{"formula": "Co6PtNi", "sg": "P-6m2", "case": "+1% uniaxial strain along [11-20]", "xc": "GGA-PBEsol", "net magnetization [μB/atom]": 1.36}
{"formula": "D023 MnPd3", "sg": "I4/mmm", "case": "spins alternating (001) planes", "xc": "PW91", "net magnetization [μB/atom]": 0.00}
{"formula": "cubic CaMnO3", "sg": "Pm-3m, #221", "case": "under 5 GPa", "xc": "r²SCAN", "net magnetization [μB/atom]": 0.00}
{"formula": "rhombohedral TiCrC", "sg": "R3m, #160", "case": "in the TiMoC lattice", "xc": "GGA-PBE", "net magnetization [μB/atom]": 0.38}
{"formula": "hexagonal FeTaS4", "sg": "P-6m2, #187", "xc": "GGA-PBEsol", "net magnetization [μB/atom]": 0.23}
{"formula": "rhombohedral Fe2RuNi", "sg": "R-3m, #166", "case": "in the Fe2CoNi lattice", "xc": "GGA-PBEsol", "remark": "doubtful", "net magnetization [μB/atom]": 0.93}
{"formula": "monoclinic Ca2CrV2O9", "sg": "P2_1, #4", "xc": "r²SCAN", "net magnetization [μB/atom]": 0.14}
{"formula": "CuGaO2", "sg": "P3m1", "xc": "PBE+U", "net magnetization [μB/atom]": 0.03}